{"compound": "AsSe₂", "system": "neutral Se monovacancy (V_{Se}) (next to 1 As) in a sheet, Se-rich limit, 30-atom supercell", "method": "r2SCAN+D3(BJ)-ATM", "remark": "doubtful: it includes the strain energy of another functional's geometry", "formation energy [eV]": 0.92}
{"compound": "Pd₇ScSr₂P₃", "space_group": "I-4m2, #119", "system": "Ba atom occupying a Sr lattice site (Ba_{Sr}), substitution level 1/4", "method": "r2SCAN+SOC", "density of states within about 0.4 eV of the Fermi level [states/eV per atom]": 0.410}
{"compound": "LaNbO4", "space_group": "P21", "system": "neutral La vacancy, 24-atom cell, from the pure elements", "method": "DFT (r2SCAN)", "formation energy [eV]": 14.44}
{"compound": "L12 Ni₃Pt", "system": "(111) face, t_film = 8.3 Å", "method": "DFT-PBEsol", "mean distance to the nearest neighbour [Å]": 2.504, "distance between the film's outermost nuclei [Å]": 6.255, "shortest distance between two atoms [Å]": 2.487}
{"compound": "ordered PbS₀.₇₅Se₀.₂₅", "space_group": "P2₁/m, #11", "method": "DFT (LDA)", "remark": "doubtful: it includes the strain energy of another functional's geometry", "formation energy [eV/atom]": -0.55}
{"compound": "tungsten sulfide selenide", "space_group": "P-6m2, #187", "system": "neutral antisite W on the S sublattice (W_{S}), periodic cell with 24 atoms", "method": "r2SCAN+rVV10", "mean outward shift of the defect site's first shell of neighbours [Å]": -0.070, "largest shift of a host atom [Å]": 0.079}
{"compound": "Ir₂Si", "space_group": "Fm-3m, #225", "method": "PET-OMAD-S (machine-learned potential)", "longitudinal speed of sound in a polycrystal [km/s]": 4.821, "transverse speed of sound in a polycrystal [km/s]": 2.153, "elastic Debye temperature [K]": 296.2}
{"compound": "ordered Hf₀.₅Ti₃.₅CN", "space_group": "Pmm2, #25", "system": "F atom occupying a N lattice site (F_{N}) (next to 2 Hf and 4 Ti), substitution level 1/6", "method": "DFT (r2SCAN)", "lattice constant a [Å]": 3.111, "lattice constant b [Å]": 7.048, "lattice constant c [Å]": 7.209, "mean distance from the doped site to its 6 nearest neighbours [Å]": 2.210, "change in volume per atom [%]": 0.673}
{"compound": "RhMnCl₆", "space_group": "C2, #5", "system": "sheet, 2-layer", "method": "r2SCAN+rVV10", "mean distance to the nearest neighbour [Å]": 2.320, "height between the outermost atoms [Å]": 8.602, "mean spacing of the layers [Å]": 5.764}
{"compound": "InNH₅OF₄", "space_group": "P-1, #2", "system": "neutral F monovacancy (V_{F}) (site 1 of 4), periodic cell with 24 atoms", "method": "hybrid DFT (HSE06)", "remark": "doubtful: the result may have an error that comes from the set-up or the analysis", "mean outward shift of the defect site's first shell of neighbours [Å]": 0.198}
{"compound": "ordered MoS₁.₅Se₀.₅", "space_group": "R3m, #160", "system": "neutral Se monovacancy (V_{Se}) (site 1 of 2), 36-atom supercell, referenced to the pure elements", "method": "DFT (LDA)", "remark": "doubtful: it includes the strain energy of another functional's geometry", "formation energy [eV]": 2.85}
{"compound": "InPtSr", "space_group": "P2₁3, #198", "method": "HISS", "calculated band gap [eV]": 0.00}
{"compound": "Ta2Mo3", "space_group": "P4/mmm", "system": "(110) surface, 4.5 Å film", "method": "DFT (LDA)", "remark": "doubtful", "density of states within about 0.2 eV of the Fermi level [states/eV per atom]": 1.437}
{"compound": "Au2In2BiSb", "space_group": "P-4m2", "method": "DFT-PBEsol", "formation energy [eV/atom]": -0.11}
{"compound": "WC-type ruthenium monoboride", "system": "Zn atom occupying a Ru lattice site (Zn_{Ru}), 25% Zn-doped", "method": "BEEF-vdW", "density of states within about 0.4 eV of the Fermi level [states/eV per atom]": 0.288}
{"compound": "MoLu₂O₆", "space_group": "I-42m, #121", "method": "DFT (r2SCAN)", "volume [Å³/atom]": 13.5}
{"compound": "ordered Ta₀.₈Nb₀.₂", "space_group": "I4/m, #87", "system": "(001) face, t_film = 8.2 Å", "method": "HISS", "work function [eV]": 3.65}
{"compound": "SnPd₂Y", "system": "(110) film, thickness ≈ 7 Å, Ni substituted for the outermost Pd", "method": "TASK", "density of states within about 0.2 eV of the Fermi level [states/eV per atom]": 0.459}
{"compound": "Ir₂TaTi₅", "space_group": "P-4m2, #115", "system": "neutral antisite Ir on the Ti sublattice (Ir_{Ti}) (site 1 of 2), periodic cell with 32 atoms", "method": "DFT-PBEsol", "density of states within about 0.4 eV of the Fermi level [states/eV per atom]": 1.048}
{"compound": "Cd₂MgSe₃", "space_group": "Imm2, #44", "system": "(010) face, t_film = 12.8 Å", "method": "HSEsol", "electron affinity [eV]": 4.16}
{"compound": "CuAgLa", "space_group": "C2/m, #12", "method": "DFT (r2SCAN)", "density of states within about 0.2 eV of the Fermi level [states/eV per atom]": 0.640}
{"compound": "2H-BaNiO3", "space_group": "P63/mmc", "system": "Cu substituting for Ni, 1 in 6", "method": "PBEsol+U", "net spin moment of the cell [μB]": 1, "largest spin moment on one atom [μB]": 0.486}
{"compound": "TiYMg₆", "space_group": "P4/mmm, #123", "system": "neutral antisite Y on the Mg sublattice (Y_{Mg}) (site 2 of 2), 32-atom supercell, referenced to the pure elements", "method": "SOGGA", "remark": "doubtful: it includes the strain energy of another functional's geometry", "formation energy [eV]": -0.02}
{"compound": "ordered Hf₀.₅Zr₀.₅SnSe₄", "space_group": "P3m1, #156", "method": "HSE06+D3(BJ)", "calculated widest gap near the Fermi level [eV]": 1.109, "calculated gap between filled and empty levels [eV]": 1.109}
{"compound": "Al₂NiMn", "space_group": "P4/mmm, #123", "method": "DFT-PBEsol", "volume [Å³/atom]": 12.2}
{"compound": "Cr₂Y₂C₃", "space_group": "C2/m, #12", "method": "PBEsol+DMFT", "largest lasting moment of a d shell in the paramagnet [μB]": 0.249, "largest instantaneous moment of a d shell [μB]": 1.871, "mass enhancement of the quasiparticles": 1.186}
{"compound": "PbIn₂F₄", "system": "sheet", "method": "DFT-PBEsol", "ionization energy [eV]": 5.29}
{"compound": "Be₄NaP₃", "space_group": "C2/m, #12", "method": "DFT (r2SCAN)", "calculated band gap [eV]": 0.85}
{"compound": "AlCuSTe", "space_group": "Cc, #9", "system": "(010) face, t_film = 11.9 Å", "method": "hybrid DFT (HSE06)", "surface energy [J/m2]": 0.38}
{"compound": "AlMo₂V₃", "space_group": "P4/mmm, #123", "method": "DFT (r2SCAN)", "density of states within about 0.4 eV of the Fermi level [states/eV per atom]": 0.806}
{"compound": "RuLaBa₂S₆", "space_group": "Fm-3m, #225", "method": "DFT (r2SCAN)", "remark": "not the ground state", "density of states within about 0.4 eV of the Fermi level [states/eV per atom]": 0.453, "spin polarisation near the Fermi level [%]": -64.74}
{"compound": "TaNb11", "system": "(001) film, about 15 Å thick, with Cr for the outermost Nb", "method": "DFT-PBEsol", "calculated band gap [eV]": 0.00}